Computed values

nitrogen-containing SiO2 on the ±(0001) surfaces of 4H-SiC, C atom (bonded to 4 Si at 1.85 to 2.00 Å; 2.0 Å from the defect's centre; 1.3 Å into the 4H-SiC from the interface at the Si face (0001) of 4H-SiC) at a Si dangling bond (backed by three C) (charge -1; 0.5 Å into the 4H-SiC from the interface at the Si face (0001) of 4H-SiC) in a stack / r²SCAN ΔSCF on HSE06 geometries (remark: atoms' shifts narrowly missed their lab check; one small model of the interface) / C 1s binding energy shift with respect to the average in the interior of defect-free 4H-SiC: -0.73 eV
the aqueous conversion of [BaF(H2O)7]⁺ (distorted dodecahedral, singlet) to [BaF(H2O)6]⁺ (capped trigonal prismatic, singlet), balanced by liquid water / r²SCAN-D4/SMD//B3LYP-D4 with no outer waters (remark: not checked against measurements) / standard Gibbs energy change at 25 °C: 17.5 kJ mol⁻¹
free-standing rutile (P42/mnm) TiO2(100) slab with 6 cation layers, (2×2) surface cell of 54 Å², 3 HF adsorbed per side / r²SCAN+rVV10 (remark: the same calculation in HSE06 missed its lab check; sensitive to the arrangement of H; the k-mesh can miss a band edge) / mean bulk-based ionization potential (IP) of the top and bottom surfaces: 7.62 eV
TiN [Fm-3m], in tension along [110], other stresses relaxed / RPBE (remark: not checked against measurements; in r2SCAN an instability sets in before the peak) / engineering strain at the peak of the tensile stress–strain curve: 32.5 %
gas-phase reaction MoOF4 + Si(NH2)3 → MoF4 + Si(O)(NH2)3, second reactant: a molecular model of a K centre, which is a threefold Si with an unpaired electron; surface modeled: silicon nitride / PBE0-D3(BJ)//ωB97X-D3(BJ) (remark: not checked against measurements; the pair has a much lower bound form, so the molecule may stay on the site instead) / enthalpy change of the reaction at 298 K: 60.5 kJ mol⁻¹
reaction [NbO(OH)4(H2O)]⁻ + C2H4O2 ⇌ [NbO(C2H3O2)(OH)3(H2O)]⁻ + H2O in aqueous solution, ligand, in any protonation state: acetate / PBE0-D3(BJ)/SMD//B3LYP-D4 with 12 explicit outer waters (remark: not checked against measurements, and ωB97M-V/SMD's mean absolute error on binding constants is 1.8 log units) / log_10 K (25 °C): 4.6
B/P co-doped amorphous silica (3 B and 2 P per 14 Si, Si28B6P4O75 supercell), reaction B-O + HCl → B-Cl + H-O of one molecule with one B-O bond, B–O scission at a site chosen as representative, 1.36 Å bond, target B bound to 3 O, leaving-group O shared by 1 B and 1 Si with a bridging angle of 137° / PBE0-D3(BJ) on r²SCAN+rVV10 geometries (remark: the glass is a bond-switching model; the attacked bond doesn't fully break) / computed Γ-point band gap of the cell at the transition state: 7.02 eV / computed band gap E_g of the simulation cell (Γ point, product): 7.48 eV
the reaction AlH(CH3)2Cl* → AlH(CH3)2* + Cl* on Al-terminated Al3Ti(110) / r²SCAN+rVV10//rev-vdW-DF2 (remark: the same calculation in rev-vdW-DF2 missed its lab check) / activation energy from the adsorbed reactant: 0.22 eV
Se vacancy in freestanding monolayer InSe / dielectric-dependent range-separated hybrid r²SCAN (remark: such values missed their lab check) / acceptor ionization energy (0/1−): 2.60 eV / charge-state transition level (0/1−) under the CBM: 0.58 eV / position of the 0/-1 defect transition level relative to E_vac: -4.35 eV / charge-state transition level (1−/2−) referenced to the VBM: 3.35 eV / charge-state transition level (1−/2−) under the CBM: -0.17 eV / position of the -1/-2 defect transition level relative to E_vac: -3.60 eV
bare Cu2O(111), ordered monolayer of the phosphonic acid C6H2F5O3P (R-PO(OH)2 → RPO3H* + H*, R = pentafluorophenyl, H* on a surface anion), 3.23 molecules per nm², 2 per cell / optB88-vdW on rev-vdW-DF2 geometries (remark: not checked against measurements; a non-stoichiometric surface may be more stable; includes a rearrangement of the surface) / per-molecule reaction energy ΔE_r (from the uncoated surface and gaseous reactant, ΔE_r < 0 favorable): -3.01 eV
H-containing amorphous SiOCN (11 at.% H, simulated as Si40O40N18C10H14), reaction Si-N + H2 → Si-H + H-N of one molecule with one Si-N bond, one site picked for a low product, d(Si–N) = 1.75 Å, CN(attacked Si) = 2 O + 2 N, CN(leaving N) = 3 Si, ∠Si–N–Si = 125° and 126° to this bond / transition-state theory on r²SCAN+rVV10 (remark: not checked against measurements; the glass is a bond-switching model; no tunnelling or back reaction) / log10(A/s⁻¹) at 900 °C (ZPE term included in A): 9.0
C2H2 adsorbed on a bare TiSi2 (C54) (001) slab, 0.64 intact molecules per nm² / r²SCAN+rVV10 (remark: the thin slab distorts; the surface is metastable, as it has a lower form) / change in work function on adsorption (ΔΦ): -0.01 eV